| crystal | symmetry | case | method | remark | result |
|---|---|---|---|---|---|
| boron at the Σ11 (113)[1-10] symmetric tilt boundary of body-centered cubic W | - | 1.00 nm² per solute atom | RPBE | only its sign in r2SCAN was checked against measurements | Rice-Wang change in cleavage work per impurity atom (negative when embrittling), impurity at its minimum-energy site on either cleaved surface 0.66 eV |
| beta-Si3N4 (0001) (clean surface) | - | Ge atom (bonded to 4 H) of intact adsorbed GeH4, adsorption density 0.67 nm⁻² | HSE06 ΔSCF on r2SCAN+rVV10 geometries | not checked against measurements; the surface is metastable, as it has a lower form; a 3p hole stands in for the 3d one; at best metastable, as a reacted form is lower | ΔBE(Ge 3d5/2) vs. gas-phase GeH4 (reference Ge bonded to 4 H) -0.12 eV |
| indium gallium oxide (amorphous, 1 In per 5 Ga) | - | O atom (bonded to 3 Ga at 1.84 to 1.89 Å) (the 2nd highest in coupling of 3 such), non-defective cell, melt-quench realization 6 | LAK on r2SCAN geometries | such values missed their lab check; a learned potential made the glass | NQCC C_Q for ¹⁷O 4.93 MHz |
| decomposition of adsorbed RhCl(CO)2 to adsorbed RhCl(CO) and adsorbed CO on Rh(111) with 15.9 preadsorbed Zn atoms per nm² | - | surface cell area 1.01 nm² | harmonic transition-state theory on optB88-vdW//rev-vdW-DF2 | the same calculation in rev-vdW-DF2 missed its lab check on clean surfaces' barriers; may be too fast, as any rise to the separated fragments isn't counted | log10 of the reaction probability per gas-surface collision at 300 °C 0.0 |
| gaseous Ge(SH)3 | - | name: tris(sulfanyl)germanium | binary-encounter-Bethe (BEB) theory on G0W0 levels//ωB97X-D3(BJ) | not checked against measurements | electron energy at the peak of the ionisation cross section 58 eV |
| w-AlN with 4.17% P on the anion sublattice | - | homogeneous ferroelectric switching via the layered hexagonal (h-BN-like) state, Al48P2N46 supercell, zero external stress | GGA-PBEsol | the same calculation in r2SCAN+rVV10 missed its lab check; real films switch at far lower fields | homogeneous-switching coercive field from the path's steepest slope, forward 32.3 MV/cm; homogeneous-switching coercive field from the path's steepest slope, backward 32.4 MV/cm |
| Ir | Fm-3m, cubic | cleavage fracture on a (111) plane decorated with Os_Ir substitutional defects, Os areal density 3.91 nm⁻², i.e. 1 per 4 in-plane primitive cells, uncharged cell, interlayer spacing 2.22 Å at the cut | r2SCAN+rVV10 on r2SCAN geometries | not checked against measurements | relaxed W_sep (total for the two surfaces) 6.06 J/m2 |
| amorphous In-Ga-Zn-O (In:Ga:Zn = 4:1:1) | - | O atom (bonded to 2 In and 1 Ga; 3.09 Å from the defect) at interstitial H (charge +1; as a hydroxyl; nearest metals Ga at 2.7 Å, In at 2.7 Å, In at 2.8 Å, In at 2.9 Å and In at 3.0 Å) | r²SCAN | not checked against measurements; a learned potential made the glass; includes a lasting rearrangement of the glass; without the cell's charged background, about 0.2 eV higher per unit of positive charge; with the core hole its sign may differ | initial-state ΔBE(O 1s) vs. the O mean in the defect-free film 0.24 eV; initial-state O 1s core-level shift (CLS) from the same atom's binding energy in the pristine structure -0.08 eV |
| ferroelectric o-phase (Pca21) Hf0.5Zr0.5O2 (001) layer between two grounded W (110) contacts | - | 8 cation planes thick, ordered alloy, bcc W strained to fit the film, abrupt single-domain model, polarization counted from cubic fluorite, with Zr in place of all the outermost cations at its top interface | r2SCAN+rVV10 | not checked against measurements | difference in average electron barrier height of the two interfaces (polarization up minus down) 0.02 eV; energy difference between the two polarisation directions (upward minus downward) -0.02 J/m2; top-electrode voltage at which both polarization states are equally stable (to first order) 0.02 V |
| wurtzite ZnO | P63mc | Al on Zn's site next to Li on Zn's site, charge 0, Cs symmetry, local vibrational mode: the 2nd highest of 10 | r²SCAN | its lab check passed, but had no case like this | vibrational frequency in the harmonic approximation 687 cm-1 |
| amorphous In2O3 | - | O atom (bonded to 4 In; 3.50 Å from the defect) at interstitial H (charge +1; as a hydroxyl; nearest metals In at 2.4 Å, In at 2.7 Å, In at 2.7 Å, In at 2.8 Å and In at 2.8 Å) | r²SCAN | such values missed their lab check; a learned potential made the glass | NQCC C_Q for ¹⁷O -0.93 MHz; EFG tensor asymmetry 0.82 |
| the third transition state in the aqueous cleavage of the Si-Si bond of Si(SiH3)(OH)2-SiH3 (a cluster model of silicon) by OH⁻ | - | 6 further explicit waters, etchant at 1 mol/L, associative path; at this point: H transfer | B3LYP-D4/C-PCM | - | internuclear distance of the scissile Si–Si bond to the leaving group 4.112 Å; magnitude of the imaginary wavenumber 1017 cm-1 |
| monoclinic HfO2 | P2_1/c, monoclinic | Zr–Sc complex (ZrHf–ScHf), charge 0, spin 1/2, about C1 symmetry, nucleus: Hf with 7 O at 2.03 to 2.21 Å, 2.14 Å from the atom with the most spin | HSE06 | - | N↑ − N↓ in the atom's Voronoi cell -0.013 electrons; l = 0 projected spin population in the atom's PAW sphere -0.001 electrons; p-orbital spin population in the atom's PAW sphere -0.001 electrons; d contribution to the site's PAW-sphere spin magnetisation -0.014 electrons |
| H-covered GaN(000-1) | - | reaction GaCl3(g) + H* → GaCl2* + HCl(g) (exchange with a surface group; the molecule's Cl atom bonds to the surface group's H atom, and the rest of the molecule stays on the surface) at a surface N atom, H on three top atoms in four, 1.05 nm² cell | RPBE//r2SCAN+rVV10 | not checked against measurements | ΔE_rxn from the separated reactants to the separated products 0.42 eV |
| initially bare amorphous InGaZnO4, after adsorbing 3.4 HCl per nm² | - | removal of one surface atom as GaCl3(g), 1.16 nm² cell | RPBE//r2SCAN+rVV10 | not checked against measurements; a rebuilt layer, which a real surface needn't reach; an upper bound; one patch of a glass that a learned potential made | lowest-energy removal cost among the sites examined, any ligands taken off the surface 3.82 eV |
| N2H4 adsorbed on Ru(0001) precovered with 1.3 hfac per nm² | - | 1.59 nm² cell, hfac: hexafluoroacetylacetonate | rev-vdW-DF2 | - | net QTAIM charge on the adsorbate 0.31 e; Δφ on adsorption -0.51 eV; highest harmonic wavenumber of the adsorbate 3385 cm-1 |
| anatase TiO2 | I4_1/amd, tetragonal | substitutional Co on the Ti site (CoTi), charge -1, spin 2, about Cs symmetry, nucleus: O with 1 Co at 1.88 Å and 2 Ti at 1.92 to 1.97 Å, 1.88 Å from the atom with the most spin | PBEsol on HSE06 geometries | - | Fermi contact hyperfine coupling a_iso of ¹⁷O -18.0 MHz; A_dip(¹⁷O) (A∥ = A_iso + 2A_dip) -2.56 MHz; ¹⁷O quadrupole coupling constant -1.96 MHz; N↑ − N↓ in the atom's Voronoi cell 0.213 electrons |
| Mo diffusion along the coincidence interface of Ru(0001) with O-terminated α-quartz SiO2(0001) | - | 13:4 coincidence cell, rotation angle 13.9°, SiO2 strained by -0.9% and -0.9% | GGA-PBEsol | the same calculation in r2SCAN missed its lab check; an idealized interface; metastable, as the host can rebuild around the defect | energy penalty for Mo as an interstitial or interstitialcy relative to its most stable state there 0.86 eV |
| aqueous oxidation of the Si-Si bond of Si(OH)3-SiH2CH3 (a cluster model of carbon-doped silicon) by peracetic acid | - | 3 more waters included explicitly, 1 mol dm⁻³ etchant, oxidation proceeds stepwise | ωB97M-V/SMD//B3LYP-D4 | this method missed its lab check | relative electronic energy of the pre-reactive complex (separated reactants set to zero) -38.9 kJ/mol; relative electronic energy of TS1 (Si–O formation and H transfer, separated reactants set to zero) 11.0 kJ/mol; ΔE_elec of the first intermediate (adduct) vs. separated reactants 0.3 kJ/mol; second-step (H transfer) transition-state electronic energy relative to the reactants at infinite separation -0.7 kJ/mol; ΔE_elec of INT2 (adduct) vs. separated reactants -15.7 kJ/mol; electronic energy of the third transition state relative to the separated reactants (Si-O forms, Si-Si breaks, O-O breaks and H transfer) 12.7 kJ/mol |
| Al2O3(1-102) (α phase, clean surface) | - | ordered monolayer of the phosphonic acid C6H7O3P (R-PO(OH)2 → RPO3H* + H*, R = phenyl, H* on a surface anion), packing density 4.11 molecules/nm², 2 per supercell | optB88-vdW on rev-vdW-DF2 geometries | this kind of calculation missed its lab check; such changes were mostly too negative; protons moved, so the layer isn't quite the equation's product | ΔΦ (vacuum level shift, no band bending) -0.78 eV |
| short-circuited capacitor of tetragonal P42/nmc Hf0.5Zr0.5O2(100) with Ta-terminated TaN(111) electrodes | - | 8 cation planes thick, ordered alloy, clamped to the polar phase's lattice, pseudocubic indices, fourfold axis in the plane along the polar phase's long axis, rock-salt TaN strained to fit the film, abrupt single-domain model, at the narrower of its two interfaces | r2SCAN+rVV10 | not checked against measurements; some inner layers became distorted; an electrode reconstructed; the film reconstructed here | 2D density of Hf(film)···Ta(electrode) close contacts 12.6 per nm²; minimum d(Hf–Ta) across the interface (film Hf, electrode Ta) 2.98 Å; mean contact distance d(Hf_film–Ta_electrode) 3.31 Å |
| electron-attachment-induced fragmentation of vapor-phase FeBr2(CO)2 into FeBr(CO)2⁻ and neutral Br | - | - | CCSD(T)//ωB97X-D3(BJ) | not checked against measurements; a large triples correction | 0 K thermochemical threshold energy 0.60 eV |
| hydroxylated α-cristobalite SiO2(101) (single silanols, 4.9 OH/nm²) | - | loss peak (mostly the rock of CH3 bonded to N) in the infrared difference spectrum (after less before, reacting groups only, field normal to the surface, 20 cm-1 line width) of the step O-Hf(NEtMe)(OH)2* + H2O → O-Hf(OH)3* + HNEtMe (earlier: Hf(NEtMe)4 binds at O-H and loses NEtMe as HNEtMe, then H2O replaces the grafted group's NEtMe with OH, releasing HNEtMe (twice)), cell area 1.6 nm² | r2SCAN+rVV10 | such values missed their lab check in r2SCAN+rVV10; the product may have lower forms | vibrational frequency in the harmonic approximation 1243 cm-1 |
| gas-phase metathesis SiH(CH3)2(N(CH3)2) + SiH4 → SiH2(CH3)(N(CH3)2) + SiH3CH3 | - | - | PBE0-D3(BJ)//ωB97X-D3(BJ) | not checked against measurements | enthalpy of the singlet transition state relative to the separated reactants at 298 K 238.9 kJ/mol |
| a regular Ga-O bond near the interface of SiO2 on the polar faces of GaN | - | 0.0 Å into the GaN from interface 1, the Ga face, (0001), of GaN against SiO2, total charge 0, reaction: Ga-O + H2O → Ga-OH + H-O | r2SCAN+rVV10 | one path at one site in one model; the end is hardly a minimum; not checked against measurements | activation energy of the reverse reaction 0.00 eV; reaction energy ΔE_r (E_FS − E_IS) 0.13 eV |
| indium zinc oxide (amorphous, 1 In per 2 Zn) | - | O atom (bonded to 1 In and 3 Zn; 2.64 Å from the defect) at interstitial H (charge -1; as H on metal; nearest metals In at 1.8 Å, Zn at 1.9 Å, Zn at 2.1 Å, In at 2.9 Å and In at 2.9 Å) | r²SCAN | not checked against measurements; a learned potential made the glass; usually not the lowest form at this charge; without the cell's charged background, about 0.2 eV higher per unit of positive charge; with the core hole its sign may differ | initial-state ΔBE(O 1s) vs. the O mean in the defect-free film -0.29 eV; initial-state O 1s core-level shift (CLS) from the same atom's binding energy in the pristine structure -0.31 eV |
| Re-doped 2H-MoS2 (P63/mmc) with 4.17% of Mo sites substituted (7.7×10²⁰ cm⁻³) | - | periodically doped bulk layered solid, neutral dopants, cell held at the pristine r2SCAN+rVV10 size and shape, no spin-orbit interaction | HSE06 on r2SCAN+rVV10 geometries | this method missed its lab check; the sampled k-points may miss some valleys | m*_e,opt of the undoped host at matched carrier density with jellium compensation 0.655 m_0; bare plasma energy of the jellium-doped host at the same electron density 1.27 eV |
| Si–N bond cleavage in Si(NH2)3-NH2 (silicon nitride cluster model) via acid hydrolysis with aqueous H3O⁺ | - | associative pathway, 6 additional explicit waters, etchant concentration 1 mol/L | ωB97M-V/SMD//B3LYP-D4 | this method missed its lab check | free energy of the pre-reaction complex with respect to the isolated reactants at 25 °C -25.2 kJ/mol; G(TS1) − G(separated reactants) for Si–O formation at 25 °C -9.8 kJ/mol; ΔG for forming the first intermediate, an adduct, from the separate reactants at 25 °C -30.1 kJ/mol; Gibbs free energy change from the separated reactants to the second intermediate, an adduct, at 25 °C -13.6 kJ/mol; G(INT3, adduct) − G(separated reactants) at 25 °C -90.9 kJ/mol; ΔG‡ of TS4 (Si–N bond scission) measured from the separated reactants at 25 °C -54.2 kJ/mol |
| Ta2C | P-3m1, trigonal | Cl bound to the C vacancy, relative to the defect-free crystal, Cl adjacent to 6 Ta, HCl as Cl source and H2 as by-product, pure C as reservoir for the removed C | r2SCAN+rVV10 on rescaled r2SCAN geometries | not checked against measurements | solution energy E_sol excluding zero-point energy 5.43 eV; energy of dissolution (r2SCAN ZPVE included) 5.46 eV |
| AlN | - | Zr–Ti complex (ZrAl–TiAl), charge 0, spin 1, about Cs symmetry, nucleus: N with 2 Al at 1.83 Å, 1 Zr at 2.03 Å and 1 Ti at 2.10 Å, 2.1 Å from the atom with the most spin | HSE06 | the ground state is unsure | ¹⁴N principal hyperfine coupling constant (smallest in magnitude) -1.85 MHz; ¹⁴N principal hyperfine coupling constant (middle by magnitude) -2.21 MHz; principal ¹⁴N hyperfine coupling constant of largest magnitude -5.83 MHz; core-polarization contribution to the ¹⁴N isotropic hyperfine coupling constant -0.24 MHz |
| gaseous ZrF4(py) | - | name: tetrafluoro(pyridine)zirconium | G0W0@ωB97X-D3(BJ)//ωB97X-D3(BJ) | not checked against measurements | ionization energy of occupied level 1, counted from the highest, degenerate levels grouped 10.7 eV; ionization energy of occupied level 2, counted from the highest, degenerate levels grouped 11.5 eV; ionization energy of occupied level 3, counted from the highest, degenerate levels grouped 12.0 eV; ionization energy of occupied level 4, counted from the highest, degenerate levels grouped 13.8 eV; ionization energy of occupied level 5, counted from the highest, degenerate levels grouped 14.0 eV; ionization energy of occupied level 6, counted from the highest, degenerate levels grouped 14.1 eV |
| heavily silicon-doped BP (F-43m, 1.3×10²¹ dopant atoms/cm³ on 3.12% of the phosphorus sites) | - | periodically repeated neutral dopants, lattice constants fixed at the undoped r2SCAN values, no SOC | LAK on r2SCAN geometries | not checked against measurements | carrier group velocity at the Fermi surface divided by that of the pristine host band, corrected for the array's zone folding 0.96; retained spectral weight (unfolded band, Fermi surface) 89 %; Si-projected weight of the band at E_F 4.8 %; projected weight of the undoped band on the atom to be replaced, at the Fermi surface 1.8 % |